ωB97M-V//r2SCAN+rVV10 run on GaF3(s) (space group R-3c), etch reaction GaF3(s) + N2H4(g) → GaF3(N2H4)(g) (remark: only r2SCAN+rVV10 has a lab check's verdict) finished: overall reaction energy per removed atom = 1.05 eV
ωB97M-V//r2SCAN+rVV10 run on AlF3(s) (space group R-3c), etch reaction AlF3(s) + 2 CF3COOH(g) → AlF(CF3COO)2(g) + 2 HF(g) (remark: only r2SCAN+rVV10 has a lab check's verdict) finished: overall reaction energy per removed atom = 3.20 eV
ωB97M-V//r2SCAN+rVV10 run on glassy HfOF2, reaction Hf* + 4 F* + 2 Ga(NMe2)3(g) → Hf vacancy + HfF2(NMe2)2(g) + 2 GaF(NMe2)2(g) at a top Hf atom (originally bonded to 6 F), 1.39 nm² supercell (remark: r2SCAN+rVV10 missed its lab check on which materials etch; one site of one small amorphous model) finished: overall reaction energy per removed atom = 3.91 eV
ωB97M-V//r2SCAN+rVV10 run on surface-fluorinated monoclinic ZrO2(-111) (F coverage: 18.0 atoms/nm²), reaction Zr* + 4 F* + 2 H2O(g) → Zr vacancy + ZrF2(OH)2(g) + 2 HF(g) at a top Zr atom (originally bonded to 6 F; already out on the surface, 6.4 Å from its lattice site), 1.33 nm² supercell with the surface rebuilt (remark: r2SCAN+rVV10 missed its lab check on which materials etch; the surface has many rebuilt forms, and lower ones may exist; the surface is metastable, as it has a lower form) finished: overall reaction energy per removed atom = 3.54 eV